SnPbZrTiO6 (R3m) / r2SCAN+rVV10 (remark: doubtful: the cell and its end members may not have kept one structure) / energy of mixing from Pb2ZrTiO6 and Sn2ZrTiO6 in the R3m structure 6.216 meV/atom